- Al₃O₃(PO₄) (space group R3m): Slack's formula on r²SCAN's elastic constants lattice thermal conductivity at room temperature from the Slack model 18.5 W m-1 K-1
- HgGa₂GeAs₄ (space group I-42m): Slack's formula on r²SCAN+rVV10's elastic constants lattice thermal conductivity at room temperature from the Slack model 6.46 W m-1 K-1
- Ca2ZnN2 (space group I4/mmm): Slack's formula on r²SCAN's elastic constants lattice thermal conductivity at room temperature from the Slack model 13.7 W m-1 K-1
- CuZnGaTe₃ (space group Cm): Slack's formula on r²SCAN+rVV10's elastic constants lattice thermal conductivity at room temperature from the Slack model 3.89 W m-1 K-1